Calculated properties

Compound, Symmetry, Case, Functional, Remark, Result
hexagonal Ti, P6₃/mmc, "fluorine interstitial, in equilibrium with F₂ at 1 bar, compound phases excluded", r2SCAN+rVV10 on rescaled r2SCAN geometries, "not checked against measurements; beyond the dilute limit, so only a formal value", log₁₀ solubility of F (F/host atomic ratio) at 100 °C 50.4; log₁₀ solubility of F (F/host atomic ratio) at 400 °C 26.0; log₁₀ solubility of F (F/host atomic ratio) at 800 °C 14.8
"nitrogen incorporated in place of oxygen in an amorphous oxide of In, Ga and Zn in the atomic ratio 5:1:3", -, mean of the values at the individual sites, HISS, "a learned potential made the glass; not checked against measurements, and a related check on crystals missed", (1-/1+) defect level below the bottom of the conduction band 0.91 eV; (1-/1+) defect level above the top of the valence band 2.10 eV
subsurface interstitial O under the Si-terminated C54-TiSi2(111) surface, -, "axes a < b < c, the most weakly bound atom of an adsorbed layer of 10.3 O atoms/nm² (7 per cell), with the others left on the surface, most stable site 2.15 to 4.3 Å deep", BEEF-vdW on rescaled rev-vdW-DF2 geometries, "the same calculation in rev-vdW-DF2 missed its lab check on pure metals; the clean surface is partly reconstructed; reference state: metastable, as a structure with one of the layer's atoms under the surface lies lower", energy referenced to oxygen adsorbed on the surface 2.45 eV
Si-Si scission by HF₂⁻(aq) (Si model cluster: Si(SiH₃)₂(OH)-SiH₃), -, "plus 6 explicit H2O, etchant conc. 1 M, proceeding associatively", PBE0-D3(BJ)/SMD//B3LYP-D4, this method missed its lab check, Gibbs free energy of the reactant complex relative to the separated reactants at 25 °C 14.6 kJ/mol; Gibbs free energy of the first transition state (Si-F bond formation) relative to the separated reactants at 25 °C 65.1 kJ/mol; ΔG of the adduct intermediate with respect to the separate reactants at 25 °C 51.4 kJ/mol; free energy of the second transition state (Si–Si bond breaking with hydrogen transfer) with respect to the isolated reactants at 25 °C 87.8 kJ/mol; free energy of the product complex with respect to the isolated reactants at 25 °C -53.8 kJ/mol
the reaction Ti(NH2)Cl2* → Ti(NH2)Cl* + Cl* on N/Ti-terminated TiN(100), -, -, harmonic transition-state theory on rev-vdW-DF2, this method missed its lab check on barriers, log10 of the forward rate coefficient in s⁻¹ at 200 °C 3.3; log10 of the forward rate coefficient in s⁻¹ at 300 °C 5.0; log10 of the forward rate coefficient in s⁻¹ at 400 °C 6.1; base-10 logarithm of the per-site reverse rate constant in s⁻¹ at 300 °C and unit coverages 10.7
"Si(100)-(2×1), with one H on each dimer atom", -, "reaction Si-H* + PCl3 → Si-Cl* + PHCl2, 1.18 nm² cell", optB88-vdW//r2SCAN+rVV10, r2SCAN+rVV10 missed its lab check on barriers, activation energy Ea referenced to the adsorbed state 1.08 eV; TS energy relative to separated reactants 0.65 eV
reaction MoHCp2* → MoCp2* + H* on Si-terminated tetragonal MoSi2(112), -, -, harmonic transition-state theory on RPBE//rev-vdW-DF2, -, log10 of the forward rate coefficient in s⁻¹ at 200 °C 10.8; log10 of the forward rate coefficient in s⁻¹ at 300 °C 11.4; log10 of the forward rate coefficient in s⁻¹ at 400 °C 11.8; base-10 logarithm of the per-site reverse rate constant in s⁻¹ at 300 °C and unit coverages 6.6
"nitrogen incorporated in place of oxygen in an amorphous oxide of In, Ga and Zn in the atomic ratio 10:1:1", -, "at an O site originally bonded to In at 2.08 Å, Zn at 2.09 Å, In at 2.11 Å, In at 2.52 Å, Fermi level at the conduction band minimum, against ½N2 and ½O2", r2SCAN, "a learned potential made the glass; not checked against measurements, and a related check on crystals missed; a single hole may be bound too weakly; one site in one model; may include the glass's own relaxation", ΔEf (charge 0) 4.75 eV
amorphous-phase InGaZnO₄, -, "Zn atom (bonded to 4 O; 2.81 Å from the defect) at interstitial H (charge -1; as a hydroxyl; nearest metals Zn at 2.3 Å, In at 2.4 Å, Zn at 2.4 Å, Zn at 2.5 Å and Zn at 2.8 Å)", LAK on r2SCAN geometries, "such values missed their lab check; a learned potential made the glass; it may ionize in a larger cell; metals trap two of the electrons, and in HSE06 such forms are almost never as stable as charge +1; includes a lasting rearrangement of the glass", nuclear quadrupole coupling constant C_Q of ⁶⁷Zn 18.0 MHz
gas-phase reaction BeCl2 → BeCl + Cl, -, -, a collision-limit estimate on r2SCAN-D4//PBE0-D3(BJ), not checked against measurements, "log10(k∞,max/s⁻¹) at 200 °C -41.7; log10(k∞,max/s⁻¹) at 300 °C -31.5; log10(k∞,max/s⁻¹) at 400 °C -24.4"
tetragonal (P42/nmc) HfO2 with Pb on 6.25% of the cation sites and compensating vacancies on 3.12% of the O sites, -, "stress-free, one quasi-random Hf30Pb2O62 cell", HSE06 on r2SCAN+rVV10 geometries, "the same calculation in r2SCAN+rVV10 missed its lab check; the tetragonal cell is distorted, and is tetragonal only on average", "energy difference from the polar Pca2_1 phase, E − E(Pca2_1) 12.1 meV per formula unit"
N in place of O at the 180° domain wall on (100) in polar orthorhombic (Pca21) ZrO2, -, "with the tetragonal pattern reversed and the polar layers in register, charge -1, defect at (0.25, 0.75, 0.25) of the non-polar parent's cell, 3-fold O site, one defect per 51 Å² of wall", LDA on r2SCAN+rVV10 geometries, "not checked against measurements; uncorrected for its images' field, which can attract the wall", unsigned energy difference of the defect between the two domains 0.001 eV
amorphous In-Al oxide (In:Al = 2:1), -, -, TASK, a learned potential made the glass; not checked against measurements, mean me* 0.327 m_0
cubic AlNi, Pm3̄m, chlorine substituting for nickel, RPBE + defect scattering theory, not checked against measurements, Δρ0/c in the dilute limit 14.9 μΩ cm per at.%
gas-phase dissociative electron attachment e⁻ + TiCpMe → TiMe + Cp⁻, -, -, ωB97M-V//ωB97X-D3(BJ), not checked against measurements, thermochemical threshold Eth(0 K) 2.54 eV
non-crystalline In–Ga–Zn oxide with [In]:[Ga]:[Zn] = 1:3:6, -, "O atom (bonded to 2 Ga and 1 Zn; 3.56 Å from the defect) at interstitial H (charge -1; as H on metal; nearest metals Ga at 1.6 Å, Zn at 1.9 Å, Zn at 2.6 Å, Ga at 2.7 Å and Ga at 3.1 Å)", HSE06 on r2SCAN geometries, such values missed their lab check; a learned potential made the glass; usually not the lowest form at this charge, oxygen-17 quadrupolar coupling C_Q 5.62 MHz
gas-phase reaction TaF4(NHtBu) → TaF4 + NHtBu, -, -, ωB97M(2)//PBE0-D3(BJ), not checked against measurements, bond dissociation enthalpy (BDE) at 298 K 395.1 kJ/mol
the gas-phase dissociative ionization e⁻ + ZrMeF → ZrF⁺ + CH3 + 2 e⁻, -, -, r2SCAN-D4//ωB97X-D3(BJ), not checked against measurements; a ground state's spin is unsure, thermochemical threshold Eth(0 K) 9.62 eV
an extra Rh atom in fluorosilicate glass (SiOF) with 7% F, -, "charge +2, Fermi level at mid-gap, mean over cells' lowest sites", r2SCAN, not checked against measurements; the glass is a bond-switching model, solution energy with respect to elemental bulk Rh 6.41 eV; solution energy relative to a free rhodium atom 1.00 eV
"HfCl4 adsorbed on fluorinated wurtzite ZnO(10-10), with 11.9 F per nm²", -, "coverage 0.75 per nm², intact", RPBE-D3//r2SCAN+rVV10, "not checked against measurements; the surface is metastable, as it has a lower form; at best metastable, as a reacted form is lower in r2SCAN+rVV10; a bond of the surface opens", "electronic adsorption energy ΔE_ads, exothermic negative -0.88 eV"
self-standing TiO₂(100) film of 5 cationic layers derived from the bulk brookite structure, -, "indexing cell: 9.2 × 5.4 × 5.1 Å, adsorbates: none", HSE06 on r2SCAN+rVV10 geometries, not checked against measurements; the k-mesh can miss a band edge, "E_vac − E_CBM(bulk) at the surface with the higher vacuum level 5.10 eV; electron affinity (EA) based on the bulk conduction band edge, on the side where the vacuum level is lower 4.94 eV"
Zn_Ga in free-standing monolayer GaS, -, -, rev-vdW-DF2, "a lower bound, as the guest's own compounds aren't counted; not checked against measurements", "neutral-state formation energy at Ga-rich chemical potentials, with hexagonal close-packed zinc as the Zn source 0.93 eV; neutral-state formation energy at S-rich chemical potentials, with hexagonal close-packed zinc as the Zn source -0.35 eV"
amorphous indium-zinc oxide (5:1 In:Zn), -, "O atom (bonded to 3 In and 1 Zn; 3.64 Å from the defect) at an O vacancy (charge +2; the missing O was bonded to 4 In; nearest metals In at 2.1 Å, In at 2.2 Å, In at 2.3 Å, In at 2.3 Å and In at 3.4 Å)", r2SCAN, "not checked against measurements; a learned potential made the glass; includes a lasting rearrangement of the glass; without the cell's charged background, about 0.2 eV higher per unit of positive charge; with the core hole its sign may differ", "initial-state ΔBE(O 1s) vs. the O mean in the defect-free film -0.19 eV; ΔEB(O 1s, initial state) with respect to the same site in the defect-free cell 0.03 eV"
4H-SiC, P63mc, "Si on C's site next to vanadium (V, which isn't a vacancy) on Si's site, 4H polytype, charge +2, Cs symmetry, local vibrational mode: the 4th highest of 5, mostly of atoms other than the defect's Si, in a phonon gap", r2SCAN, "its lab check passed, but had no case like this", ω_harm 677 cm⁻¹
the Σ7 (321)[-111] symmetric tilt grain boundary in rock-salt HfN, -, -, RPBE, not checked against measurements, γGB 1.767 J m-2
"H-covered Si(001)-2×1, with one P atom just under the site", -, "reaction Si3H8(g) + H* → SiH3* + Si2H6(g) (exchange with a surface group; the molecule's Si atom gives one of its own H atoms to the leaving group, and takes the surface's) at a surface Si atom, 2.36 nm² surface cell", r2SCAN+rVV10, its electronic state is in doubt; other bonds change too, "ZPE shift of the forward reaction barrier, from the adsorbed state -0.11 eV; change in the transition-state energy on including ZPE, versus separated reactants -0.07 eV"
clean NiSi(010) slab (Miller indices referred to the Pnma cell with b shortest), -, "B atom (bonded to 3 Cl, and to Si of the surface) of intact adsorbed BCl3, surface coverage 0.89 nm⁻²", r2SCAN ΔSCF on r2SCAN+rVV10 geometries, "its lab check passed, but had no case like this; the thin slab distorts; the surface is metastable, as it has a lower form; at best metastable, as a reacted form is lower", boron 1s electron binding energy below the Fermi level after calibration against a single experimental peak 191.28 eV
an extra Mo atom in amorphous Si4O5N2, -, "charge 0, mean over cells", r2SCAN, not checked against measurements; a learned potential made the glass; a lower path may be missing, activation barrier for moving 10 Å from the ground-state site 3.63 eV
dissociation step CN(a) → C(a) + N(a) on Mo(110) with a pre-existing adlayer of 10.7 O atoms per nm², -, surface cell area 1.12 nm², harmonic transition-state theory on optB88-vdW//rev-vdW-DF2, "the same calculation in rev-vdW-DF2 missed its lab check on clean surfaces' barriers; the layer has a lower arrangement that the search missed; the barrier may be far too high, as the path may not begin at the reactant's lowest pose; the surface itself rearranges; the layer rearranges into a higher form than its reference, and a lower one may exist", log10 of the forward rate coefficient in s⁻¹ at 200 °C -2.4; log10 of the forward rate coefficient in s⁻¹ at 300 °C 0.3; log10 of the forward rate coefficient in s⁻¹ at 400 °C 2.2
GaAl7N8, Cm, "B on Al's site, an ordered alloy, on the 4b site with 4 N neighbours at a mean 1.89 Å", HSE06, a charge may not be stable; the host's gap may be too narrow, (0/2+) defect level above the top of the valence band 0.04 eV; (0/2+) defect level below the bottom of the conduction band 5.19 eV
W(110) with 0.9 Cl/nm² on the terrace, -, "etch step *W + *Cl → WCl(g) (the W is an adatom, and takes Cl from the terrace), 1.13 nm² surface cell", rev-vdW-DF2//r2SCAN+rVV10, not checked against measurements; a higher saddle may lie on the way, activation energy barrier 0.55 eV; transition-state energy relative to the adsorbed products 0.23 eV
ScCl₃* + AlCl₂* → AlCl₃* + ScCl₂* step on the (111) surface of Al₃Sc with mixed Al/Sc termination, -, -, r2SCAN+rVV10//rev-vdW-DF2, "the same calculation in rev-vdW-DF2 missed its lab check; the barrier may be too low, as DFT didn't follow the whole path; the top lies below the separated reactants or products", "ETS − EIS, with the reactants adsorbed separately as the initial state 0.59 eV"